DFT-r2SCAN gives CrNi₂Pd (space group #123) a real part of the dielectric constant at a wavelength of 633 nm of -8.8 and an ε″(633 nm) of 18.

DFT-r2SCAN predicts that La₃MnIn₃Ge₂ (space group #189) has a density of states at the Fermi level of 0.35 per eV per atom.